We ran DFT-PBEsol on Mg3ZnO4 in Pm-3m (-3% biaxial strain in the (001) plane) and found that its polycrystalline P-wave velocity is 8.743 km s⁻¹, its shear sound speed (polycrystalline) is 5.143 km s⁻¹ and its Debye temperature from elastic wave velocities is 812.3 K.